cubic OsCa$_{2}$H$_{6}$ (Fm$\bar{3}$m), (110)-plane biaxial strain: +2% by HSE06 -> computed bandgap 3.97 eV